Simulation summary

When adsorbed RuF5 on Al-terminated RuAl(100) is calculated with rev-vdW-DF2, the shortest Ru–Al bond length between adsorbate and surface is 2.73 Å, the shortest adsorbate-surface Ru-Ru bond length is 3.08 Å, the shortest F–Al bond length between adsorbate and surface is 1.78 Å and the longest Ru-F bond length in the adsorbate is 2.11 Å.